Computed values

At the PET-MAD-S 1.6 (machine-learned potential) level, SnSi₂Ge₃ [Cc] (+1.5% biaxial strain in the (001) plane) shows an E_strain of 4.961 meV per atom and an average of the two in-plane principal stresses (tension taken as positive) of 2.164 GPa.

According to r²SCAN, ordered GeSn₁.₅Si₀.₅N₄ [Pm] (+0.75% biaxial strain in the (100) plane) has an E_strain of 1.204 meV per atom and an average of the two in-plane principal stresses (tension taken as positive) of 2.057 GPa.